First-principles data

According to DFT-r2SCAN, Ca2Mg5Si8O22(OH)2 (C2/m) has a DOS effective mass m_d* of the conduction band of 0.49 m₀, a N_c at 300 K of 8.6e+18 cm⁻³, an energy offset of the second conduction band from the first of 1.44 eV, a m_h* of 5.0 m₀, a density of states effective mass of holes of 7.3 m₀ and a VB effective density of states at 300 K of 5e+20 cm⁻³.

According to r²SCAN+U, sodium manganese chloride (Na2MnCl4) (Pbam) has an energy separation to the next valence band of the same spin of 0.00 eV.

According to DFT-r2SCAN, CaPtCuGa2 (I-4m2) has a ħω_p (intraband, unscreened) of 6.07 eV, a minimum unscreened plasma energy over polarizations of 5.55 eV, an energy of the lowest-lying plasmon of 13.72 eV, a localised surface plasmon Q factor (−ε_1/ε_2) for 633 nm light of 1.4, an α_s (opaque sample) of 27 % and a fraction of daylight transmitted by a 10-nm-thick film of 43 %.

According to DFT-r2SCAN, calcium oxide (CaO2) (Pna21) has an electric field gradient V_zz at Ca of 1.07 ×10²¹ V/m², an EFG asymmetry parameter η at the Ca site of 0.46, an absolute value of the nuclear quadrupole coupling constant of calcium of 1.06 MHz and a frequency of the uppermost Ca NQR line of 0.222 MHz.

At the r²SCAN+U level, HoCu3Fe4O12 (Im-3) shows a formation energy from the elements of -1.57 eV atom⁻¹.

At the r²SCAN+rVV10 level, sodium cadmium iodide (Na6CdI8) (Fm-3m) shows an electron effective mass of 0.46 m₀.

According to r²SCAN shifted to the HSE06 gap, sodium chromium neptunium nitride (Na3CrNp2N6) (C2/m) has a theoretical absorption edge offset above E_g of 0.38 eV, an E_onset (direct absorption, α = 10/μm) of 2.04 eV, a direct-transition absorption coefficient α(589 nm) of 13 per μm and an ideal PCE at 0.5 μm absorber thickness (direct transitions only) of 19.2 %.

According to r²SCAN+rVV10, barium lanthanum nickel telluride (BaLaNiTe3) (Cmcm) has a maximum spin moment within an atomic sphere of 0.85 Bohr magnetons.

At the DFT-r2SCAN level, LiMgGa4 intermetallic (P-6m2) shows an absorptive part ε_2 of the interband dielectric function averaged from 800 to 2500 nm of 12.

According to DFT-r2SCAN, LaNi5Ga2 intermetallic (Immm) has an electric field gradient V_zz at La of -2.57 ×10²¹ V/m², an EFG asymmetry parameter η at the La site of 0.30, an absolute value of the nuclear quadrupole coupling constant of lanthanum of 12.8 MHz, a frequency of the uppermost La NQR line of 2.72 MHz, an electric field gradient V_zz at Ga of 3.27 ×10²¹ V/m² and an EFG asymmetry parameter η at the Ga site of 0.07.

At the DFT-r2SCAN level, Y3S4 (Cmmm) shows an Y 4d contribution to N(E_F) in states per eV per Y atom of 0.45 and a S 3p contribution to N(E_F) in states per eV per S atom of 0.042.

According to r²SCAN+U, potassium calcium plutonium oxide (K4CaPu3O12) (Im-3m) has a net magnetization of 0.23 T.